* In8PAs6Sb (Fmm2), Al substituting for In (next to 2 As, 1 P and 1 Sb), 1 in 16: TM (remark: doubtful: it includes the strain energy of another functional's geometry) ΔE_sub -0.37 eV
* mitrofanovite Pt3Te4, substitutional In on the Pt site (next to 6 Te), on 1 of 12 sublattice sites: DFT-PBEsol ΔE_sub 1.09 eV
* Sn4Sb3Te (Cmmm), Se substituting for Te, 1 in 4: DFT (LDA) (remark: doubtful: it includes the strain energy of another functional's geometry) ΔE_sub -0.26 eV
* Al2Pd (Fm-3m), substitutional Li on the Pd site, on 1 of 8 sublattice sites: AM05 (remark: doubtful: it includes the strain energy of another functional's geometry) ΔE_sub 2.60 eV
* β-AlAgO2, substitutional Pb on the Ag site, on 1 of 8 sublattice sites: DFT-r2SCAN ΔE_sub -0.22 eV
* LaNb2Fe9 (C2/m), Ta substituting for Nb, 1 in 6: DFT-PBEsol ΔE_sub -0.20 eV
* AlGaCo2Ir2Ti2 (P-4m2), substitutional Nb on the Ti site (site 1 of 2), on 1 of 8 sublattice sites: DFT-PBEsol ΔE_sub 1.23 eV
* Sn2HfSiO8 (I-4m2), substitutional Al on the Si site, on 1 of 4 sublattice sites: DFT-PBEsol ΔE_sub 2.57 eV
* SrSi7P10 (P1), substitutional Se on the P site (site 3 of 10), on 1 of 20 sublattice sites: SCAN+rVV10 (remark: doubtful: it includes the strain energy of another functional's geometry) ΔE_sub 0.77 eV
* Ba2ZrRuO6 (I4/mmm), N substituting for O, 1 in 18: SevenNet-0 (machine-learned potential) ΔE_sub 3.59 eV
* Zr2Ti3VC6 (P4/mmm), Ta substituting for Ti (site 2 of 2), 1 in 12: DFT-r2SCAN ΔE_sub -0.09 eV
* Sr3BaO4 (Pm-3m), substitutional S on the O site (next to 6 Sr), on 1 of 16 sublattice sites: r²SCAN+D4 ΔE_sub 1.65 eV
* MoW3S7Se (Pm), substitutional P on the S site (site 6 of 7), on 1 of 28 sublattice sites: DFT-HSE06 (remark: doubtful: it includes the strain energy of another functional's geometry) ΔE_sub 2.03 eV
* AuRbTe (P6_3/mmc), substitutional K on the Rb site, on 1 of 8 sublattice sites: DFT-r2SCAN ΔE_sub 0.05 eV
* W2Hf (P6_3/mmc), substitutional Ta on the W site (6-fold site), on 1 of 24 sublattice sites: PET-OMat-S (machine-learned potential) ΔE_sub 0.21 eV
* SnIn2Zr5 (I4/mcm), substitutional Pb on the In site, on 1 of 8 sublattice sites: DFT-r2SCAN ΔE_sub -0.13 eV